{"compound": "a free-standing (001) film of 6 cation layers cut from monoclinic (P21/c) HfO2", "system": "2×1 cell, bare, doped with 1 Al for Hf and 1 F for O per 53 Å² cell, dopants in the second cation layer", "method": "r²SCAN on r²SCAN+rVV10 geometries", "remark": "the same calculation in r2SCAN+rVV10 missed its lab check", "segregation energy from the film's middle (negative if favorable) [eV per Al]": -0.279}